Computed values

AlZn (P-6m2) by PBEsol -> a 2.794 angstrom, unit cell dimension c 4.572 angstrom
YFe2Si2 (I4/mmm), In incorporated on the Si sublattice, substituted fraction x = 1/10 by PET-OMat-S (machine-learned potential) -> substitution energy E_sub 2.71 eV
Ba2TaSnO6 (P4/mmm) by r2SCAN -> a 4.157 angstrom, unit cell dimension c 8.418 angstrom
WC-type tungsten mononitride(11-20) slab, t_film = 8.6 Å by PBE -> work function Φ 4.47 eV [experiment: WN (phase not stated): work function 5 eV (capacitor top electrode material)]
ordered W0.5Mo0.5S1.25Se0.75 (Cm), 2D sheet, N = 2 layers by LDA -> computed minimum direct energy gap 1.137 eV
SrPbTi2O6 (Pmm2), N incorporated on the O sublattice (site 4 of 4), N doping level: 16.7% by HSEsol -> computed electronic gap between occupied and empty levels 1.734 eV, M_tot per cell 0.999 μ_B, largest on-site spin moment 0.559 μ_B
Si3CGe2 (P3m1) by GFN1-xTB (tight binding) -> electronic density of states near the Fermi level (within about 0.4 eV) 0.107 states/eV per atom
TiO2 (Cmmm), V substituting for Ti (site 2 of 2), under +3% of biaxial strain in the (110) plane, 1 in 8 by LDA -> M_tot per cell 1 μ_B, largest on-site spin moment 0.631 μ_B
rock-salt sodium fluoride by PBEsol -> a 4.628 angstrom, mass per unit volume 2.814 g/cm³, mean nearest-neighbor separation 2.314 angstrom, Na–neighbour distance averaged over the 6 closest atoms 2.314 angstrom [experiment: a = 4.634 Å (powder, X-ray diffraction), density 2.78 g/cm³ (villiaumite)]
NbSn2S4Se2 (Cm), 2D sheet, number of layers: 1 by PET-MAD-S 1.6 (machine-learned potential) (remark: doubtful: it includes the strain energy of another functional's geometry) -> E_form -0.62 eV/atom
4H-germanium, substitutional Ga (site 2 of 2), Ga doping level: 3.12% by LDA -> computed electronic gap between occupied and empty levels 0.000 eV
ordered TlBr0.75Cl0.25 (Pm-3m) by PW91 -> mixing enthalpy with respect to Fm-3m TlBr and Fm-3m TlCl 5.692 meV atom⁻¹
Ta3Al5 (P4/mmm), neutral Ta vacancy (site 1 of 3), 32-atom cell by PBE -> electronic density of states near the Fermi level (within about 0.4 eV) 0.527 states/eV per atom
ordered Si0.25Ge0.75 (Cm) by r2SCAN -> mass per unit volume 4.443 g/cm³, mean nearest-neighbor separation 2.403 angstrom, a 14.34 angstrom, lattice constant b 3.969 angstrom, unit cell dimension c 6.507 angstrom, interaxial angle β in the conventional cell 96.80 deg
silica (P1), B incorporated on the Si sublattice (site 2 of 4), substituted fraction x = 1/8 by PBEsol -> M_tot per cell 1 μ_B, largest on-site spin moment 0.190 μ_B
Nb2CN(11-20) slab (R-3m), t_film = 9.5 Å by PBE -> surface energy 2.55 J/m2
RhCo (P-6m2), +2% biaxial strain in the (0001) plane by r2SCAN -> electronic density of states near the Fermi level (within about 0.4 eV) 0.838 states/eV per atom, spin polarization around the Fermi energy -45.33 %, largest on-site spin moment 2.193 μ_B
CoCu3 (C2/c), (001) surface, 3.5 Å film by MACE-MPA-0 (machine-learned potential) -> surface energy 1.61 J/m2
Mg5CdO6(100) slab (C2/m), t_film = 4.6 Å by PBE -> surface energy 2.31 J/m2
BiVC2 (P3m1), 2D sheet, number of layers: 1 by vdW-DF-C09 -> electronic density of states near the Fermi level (within about 0.2 eV) 0.483 states/eV per atom
MgCdZnTe3(10-10) slab (P63mc), t_film = 7.7 Å by PET-OMAD-S (machine-learned potential) -> surface energy 0.25 J/m2
ordered Ge0.3Si0.7 (Cm), Bi incorporated on the Ge sublattice (site 1 of 3), substituted fraction x = 1/9 by PBE -> substitution energy E_sub 1.48 eV
TaCo2 (Fd-3m), Au incorporated on the Co sublattice, substituted fraction x = 1/16 by PBE (remark: doubtful: it includes the strain energy of another functional's geometry) -> substitution energy E_sub 1.43 eV
β-TaNO(001) slab, t_film = 7.6 Å by LDA -> VBM depth below vacuum 7.19 eV
ordered RuGe0.5Si0.5(110) slab (P4/mmm), t_film = 6.3 Å by PBE -> electronic density of states near the Fermi level (within about 0.2 eV) 0.581 states/eV per atom
WVO4(100) slab (Cmmm), t_film = 13.3 Å by PBE -> net magnetic moment μ 0.29 μB/atom
Ta3W4 (R3), neutral antisite W on the Ta sublattice, supercell of 35 atoms, under tungsten-rich conditions by PET-OMat-S (machine-learned potential) -> E_form -0.27 eV
chalcopyrite AgAlSe2 (I-42d), (110) surface, 10.4 Å film by PET-OMAD-S (machine-learned potential) -> surface energy 0.37 J/m2
SnGe4Si(100) slab (Imm2), H-passivated thin film, t = 8.2 Å by PBEsol -> E_vac − E_CBM 3.72 eV
Hf5Zr3C2N6 (Pm) by r2SCAN -> Hf–neighbour distance averaged over the 6 closest atoms 2.277 angstrom, Zr–neighbour distance averaged over the 6 closest atoms 2.304 angstrom
ordered In0.5Ga0.5Se, Pb incorporated on the In sublattice in a sheet, substituted fraction x = 1/9 by vdW-DF-C09 (remark: doubtful) -> M_tot per cell 0.500 μ_B, largest on-site spin moment 0.113 μ_B
TaWN2(11-20) slab (P-6m2), t_film = 5.8 Å by r2SCAN+SOC (remark: doubtful: it includes the strain energy of another functional's geometry) -> surface energy 2.43 J/m2